{"compound": "WSi₂O₆", "space_group": "C2/c", "method": "Boltzmann equation in r²SCAN+U", "proportion of κ_lat carried by intermode tunnelling at 300 K calculated with r2SCAN+U [%]": 7, "mean relative phonon linewidth at 300 K (r2SCAN+U) [%]": 1.8}
{"compound": "NaPb₂Mn₂V₃O₁₂", "space_group": "I4₁/acd", "system": "temperature: 300", "method": "r²SCAN+U", "remark": "without scattering by spins", "largest eigenvalue of κ_lat (r2SCAN+U, phonon BTE, T = 300 K) [W m⁻¹ K⁻¹]": 0.94, "average lattice thermal conductivity of the isotopically pure crystal at 300 K (BTE, r2SCAN+U) [W m⁻¹ K⁻¹]": 0.91, "κ_ph,a (300 K, r2SCAN+U BTE) [W m⁻¹ K⁻¹]": 0.90, "lattice thermal conductivity along the b axis at 300 K (BTE, r2SCAN+U) [W m⁻¹ K⁻¹]": 0.90, "κ_L along c at 300 K (r2SCAN+U, phonon BTE) [W m⁻¹ K⁻¹]": 0.94}
{"compound": "OsVO₄", "space_group": "Cmmm", "method": "r²SCAN+U", "largest atomic magnetic moment [Bohr magnetons]": 1.14, "saturation magnetization [T]": 0.00, "abs((N_↑ − N_↓)/(N_↑ + N_↓)) at E_F [%]": 0.00, "energy change from FM to the most stable non-FM ordering [meV per magnetic atom]": -11}
{"compound": "CuPtCl4", "space_group": "Pbam", "method": "r²SCAN+rVV10", "formation energy [eV atom⁻¹]": -0.6}
{"compound": "HfZrO4", "space_group": "P-1", "method": "r2SCAN meta-GGA", "phonon thermal conductivity κ_ph in the direction where it is highest, from the Boltzmann equation with r2SCAN at 300 K [W m⁻¹ K⁻¹]": 11.09}
{"compound": "Sc3BN", "space_group": "Cmcm", "method": "r2SCAN meta-GGA", "theoretical E_gap [eV]": 0.0}
{"compound": "KNaGa₂Te₄", "space_group": "C2/c", "method": "r²SCAN+rVV10", "crystal density [g/cm3]": 4.43, "energy relative to competing phases [meV/atom]": 28, "crystal binding energy relative to isolated atoms [eV atom⁻¹]": 3.00}
{"compound": "HgCd₂", "space_group": "P6₃/mmc", "system": "(0001) face", "method": "r²SCAN+rVV10", "specific surface energy [J/m2]": 0.5}
{"compound": "La₈Ti₃W₁₃O₅₁", "space_group": "P3m1", "method": "r2SCAN meta-GGA", "crystal density [g/cm3]": 7.52, "energy relative to competing phases [meV/atom]": 51, "crystal binding energy relative to isolated atoms [eV atom⁻¹]": 6.75, "electronic density of states at the Fermi level N(E_F) [per eV per atom]": 0.15}
{"compound": "KAg3Au2", "space_group": "P6/mmm", "system": "(11-21) surface", "method": "r2SCAN meta-GGA", "vacuum work function [eV]": 3.6}
{"compound": "PbU2O2", "space_group": "I4/mmm", "method": "r2SCAN meta-GGA", "compression modulus [GPa]": 74}
{"compound": "Sc₃Hf₆Ir₆PdPt₂Bi₃Sb₆", "space_group": "P3m1", "method": "r2SCAN meta-GGA", "shear elastic modulus [GPa]": 65, "elastic modulus (E) [GPa]": 170}